According to r²SCAN+rVV10, the etch step (*O)3SiH + HF(g) → (*O)3SiF + H2(g) (HF replacing H) on α-cristobalite SiO2(101) with 4.9 Si-H per nm² (1.63 nm² cell) has an E_HOMO − E_vac of the slab (after the step, any gaseous product desorbed) of -8.30 eV, a lowest unoccupied energy level of the slab relative to vacuum after the reaction step and removal of any gaseous product of -0.94 eV and an outward surface dipole change per cell from before to after the step, with any gas-phase product removed of -0.15 e Å. At the r²SCAN+rVV10 level, the etch step (*Si)2(*SiH)SiBr + H2O(g) → (*Si)2SiBr(OH) + *SiH2 (H2O breaking the Si-Si dimer bond) on Si(100)-(2×1), with one H on each dimer atom (1.18 nm² cell) (remark: its k-points omit Γ, so the gap may be too wide) shows a vacuum-aligned HOMO level of the starting slab of -5.45 eV and an E_LUMO − E_vac of the slab before reaction of -3.78 eV.